magnesium zinc oxide (MgZnO2) (Pmc21), substitutional H on the O site, an ordered alloy, on the 2a site with 2 Mg + 2 Zn neighbours at a mean 1.98 Å / HSE06 hybrid DFT (remark: this method missed its lab check) / most positive stable charge 1 e / lowest stable defect charge state 0.00 e